First-principles data

* YCu2Al5 [Immm]: r²SCAN density 4.37 g/cm³, energy above competing phases 12 meV/atom, cohesive energy 4.11 eV/atom, states at Fermi level 0.27 per eV per atom
* Sc3Ga4 [Immm]: r²SCAN density 5.26 g/cm³, energy above competing phases 28 meV/atom, cohesive energy 3.99 eV/atom, states at Fermi level 0.48 per eV per atom
* MgGeP2 [I-42d]: r²SCAN density 2.99 g/cm³, energy above competing phases 4 meV/atom, cohesive energy 3.49 eV/atom; vs observed: MgGeP2 (sphalerite, F-43m): density = 2.92 g/cm³ (298 K, X-ray)
* Sr3Cu2Sc2O5S2 [I4/mmm]: r²SCAN density 4.83 g/cm³, energy above competing phases 46 meV/atom, cohesive energy 5.61 eV/atom
* Ba3Mo2O9 [R-3m]: r²SCAN density 6.28 g/cm³, energy above competing phases 18 meV/atom, cohesive energy 5.83 eV/atom
* Hf3Si2 [P4/mbm]: r²SCAN density 10.96 g/cm³, energy above competing phases -21 meV/atom, cohesive energy 6.53 eV/atom, states at Fermi level 0.64 per eV per atom; vs observed: density = 10.92 g/cm³ (U3Si2 type)
* YFeSi [P4/nmm]: r²SCAN density 5.18 g/cm³, energy above competing phases 54 meV/atom, cohesive energy 5.04 eV/atom, states at Fermi level 0.68 per eV per atom
* MoGe [P213]: r²SCAN density 9.12 g/cm³, energy above competing phases 73 meV/atom, cohesive energy 4.83 eV/atom, states at Fermi level 0.67 per eV per atom
* HfSnO4 [P2/c]: r²SCAN density 8.27 g/cm³, energy above competing phases 29 meV/atom, cohesive energy 6.30 eV/atom
* 2H-WSe2: r2SCAN+rVV10 density 9.15 g/cm³, energy above competing phases -614 meV/atom, cohesive energy 5.21 eV/atom; vs observed: density = 9.4 g/cm³ (2H), cohesive energy = 5.13 eV per atom (heats of formation)
* Ni7Ir [Fm-3m]: r²SCAN density 11.22 g/cm³, energy above competing phases 16 meV/atom, cohesive energy 4.95 eV/atom, states at Fermi level 1.27 per eV per atom
* Heusler Fe2TiGa: r²SCAN density 7.19 g/cm³, energy above competing phases 103 meV/atom, cohesive energy 4.40 eV/atom, states at Fermi level 1.41 per eV per atom